Computed values

crystal & system & method & remark & result \\
\hline
pristine copper (111) substrate & Ti atom (bonded to 4 N, and to Cu of the surface) of intact adsorbed Ti(NMe2)4, coverage = 0.67/nm2 & PBEsol ΔSCF on r2SCAN+rVV10 geometries & not checked against measurements; less sure for a transition metal in a compound & core-level Ti 2p3/2 binding-energy shift (relative to Ti bonded to 4 N in gaseous Ti(NMe2)4, after adding the adsorbate-free surface's work function) -0.05 eV \\
Si4O5N2/Si(001) interface & O atom (bonded to 2 Si at 1.60 to 1.61 Å with an angle of 142°; 3.5 Å from the defect's centre; 4.2 Å into the amorphous Si4O5N2 from the other interface) at an N dangling bond (backed by two Si) with O in place of the N (charge 0; 3.6 Å into the amorphous Si4O5N2 from the interface) in a stack & HSE06 ΔSCF & atoms' shifts narrowly missed their lab check; one small model of the interface & O 1s core-level shift relative to the same atom in the defect-free structure -0.13 eV \\